Computed values

Within DD-PBE0 on HSE06 geometries, Mn on Ga's site in zinc-blende GaAs [F-43m] (charge 0, spin 2, about C3v symmetry, nucleus: Mn with 4 As at 2.50 to 2.52 Å, part of the defect and with the most spin) (remark: transition-metal guests' couplings missed their lab check; the orbital term is left out, and may be large) is found to have an isotropic ⁵⁵Mn hyperfine coupling a of -60.9 MHz and an axial ⁵⁵Mn hyperfine coupling b (A∥ = a + 2b) of -5.20 MHz.

Mn(Hf) in zircon-type hafnium orthosilicate (charge 0, spin 3/2, about C2v symmetry, nucleus: Mn with 6 O at 1.91 to 2.11 Å, part of the defect and with the most spin) was studied in PBEsol on HSE06 geometries (remark: transition-metal guests' couplings missed their lab check; the orbital term is left out, and may be large), where its isotropic ⁵⁵Mn hyperfine coupling a equals -132 MHz and its axial ⁵⁵Mn hyperfine coupling b (A∥ = a + 2b) equals 6.23 MHz.